Calculated properties

crystal & case & theory & remark & energy of the transition state relative to the gas-phase reactant [eV] \\
\hline
reaction MoCp2Cl2* → MoCp2Cl* + Cl* on Mo(110) precovered with 5.7 CH3 per nm² & cell cross-section 1.75 nm^2 & RPBE//rev-vdW-DF2 & any barrier to entering the layer is left out & 1.83 \\
reaction Ru(chd)(CO)3* → Ru(CO)3* + chd* on Ru(10-15) precovered with 11.8 H per nm² & 1.69 nm² cell, chd: 1,3-cyclohexadiene & r2SCAN+rVV10//rev-vdW-DF2 & the same calculation in rev-vdW-DF2 missed its lab check on clean surfaces' barriers; DFT didn't follow the whole path & -1.64 \\